Calculated properties

Calculations on Ca2MgN2 (P2_1/c) with r2SCAN yield an average QTAIM atomic volume of Ca of 13.6 Å3, an average QTAIM atomic volume of Mg of 5.6 Å3 and an average QTAIM atomic volume of N of 22.8 Å3.
Calculations on K2Cu3CoF12 (P-1) with r2SCAN+U yield an average QTAIM atomic volume of K of 19.9 Å3, an average QTAIM atomic volume of Cu of 8.6 Å3, an average QTAIM atomic volume of Co of 7.3 Å3 and an average QTAIM atomic volume of F of 13.8 Å3.
With r2SCAN, we obtain for SnNb2O6 (C2/c) an average QTAIM atomic volume of Sn of 20.4 Å3, an average QTAIM atomic volume of Nb of 9.2 Å3 and an average QTAIM atomic volume of O of 13.1 Å3.
With r2SCAN+rVV10, we obtain for SrAu2SiTe4 (I222) an average QTAIM atomic volume of Sr of 22.2 Å3, an average QTAIM atomic volume of Au of 28.4 Å3, an average QTAIM atomic volume of Si of 16.0 Å3 and an average QTAIM atomic volume of Te of 38.5 Å3.